Calculated properties

crystal, space group, system, theory, remark, result
MoOBr adsorbed on Mo(110), -, -, rev-vdW-DF2, this method missed its lab check on binding energies, harmonic free energy of adsorption at 10 Pa and 200 °C -4.63 eV; harmonic free energy of adsorption at 10 Pa and 300 °C -4.33 eV; harmonic free energy of adsorption at 10 Pa and 400 °C -4.03 eV
electron-induced heterolytic cleavage of gas-phase ZrO into the Zr cation and the O anion, -, -, PBE0-D3(BJ)//ωB97X-D3(BJ), not checked against measurements; a ground state's spin is unsure; an atom's spin-orbit lowering may be too small, "E_th (thermochemical, 0 K) 12.71 eV"
pentatitanium trisilicide, P63/mcm, "silicon-on-titanium antisite, Ti 4d site", r2SCAN, -, defect relaxation volume (192-site supercell) -4.2 Å³; nearest defect atom–Ti distance 2.47 Å
isolated slab of 9 cation layers cut parallel to the (010) plane of β-Ga2O3 (space group C2/m), -, "Miller indices referred to a 12.2 × 3.0 × 5.8 Å cell, clean surface", r2SCAN+rVV10, not checked against measurements; the k-mesh can miss a band edge, average bulk-based EA of the two surfaces 4.75 eV